HSE predicts that NbPtCu$_4$ in F-43m, no. 216 (-1.6% (110) biaxial strain) has a N(E) within ~0.2 eV of E$_F$ of 0.425 states/eV per atom, an E$_{strained}$ − E$_{unstrained}$ of 7.102 meV per atom and an average in-plane normal stress (+ tensile, − compressive) of -5.623 GPa.
GGA-PBEsol predicts that BaCaAg4Sn4 in Cmmm has a N(E) within ~0.4 eV of E$_F$ of 0.361 states/eV per atom, a largest normal-mode wavenumber at the simulation cell's Brillouin-zone center of 186.1 cm-1 and a mixing energy relative to BaAg$_2$Sn$_2$ and CaAg$_2$Sn$_2$ in the I4/mmm structure of 8.417 meV per atom.